DFT results

1. dissociation of adsorbed SiCl₃ into adsorbed SiCl₂ and Cl on Mo(321): rev-vdW-DF2 (remark: this method missed its lab check; a reactant or product has no intact minimum; further bonds break past the saddle) activation barrier from the adsorbed reactant 0.07 eV